First-principles data

Q: What does r2SCAN give for the 99Ru Mössbauer spectrum of Y5ZrRu6 in Immm?
A: The mean isomer shift against Ru metal is -0.17 mm/s.

Task: estimate the r2SCAN result for MgV$_4$Ir$_5$ in P4/mmm, no. 123.
Answer: unscreened plasma energy of free electrons 5.31 eV, least unscreened plasma energy over polarisations 4.29 eV, lowest plasmon 13.26 eV, sunlight absorbed by an opaque piece 37 %, daylight through a 10 nm film 13 % and width of hyperbolic range 0.00 eV

Q: What does r2SCAN give for Mn$_3$FeTe$_6$ in R3, no. 146?
A: The electrons per atom (filled shells, Te 5p) is 4.6 and the band centre from the Fermi level (filled shells, Te 5p) is -2.85 eV.

Q: What does r2SCAN give for Sr$_3$Cu$_4$Ga$_4$ in Immm, no. 71?
A: The states at the Fermi level is 0.52 per eV per atom.